First-principles data

rhombohedral potassium thioantimonite (R3c); PET-OMAD-S (machine-learned potential) (remark: without LO-TO splitting); highest optical phonon frequency at Γ: 320 cm-1
TiHf₃Se₄Te₄, nanosheet; PBE (remark: doubtful); work function φ: 4.87 eV
Ba2ZrHfO6 (P4/mmm); PBEsol; ΔH_f: -3.44 eV per atom
HfTi3O8 (C2/m), +2.25% shear strain between [100] and [010]; GFN1-xTB (tight binding) (remark: doubtful); electron band mass: 1.31 m0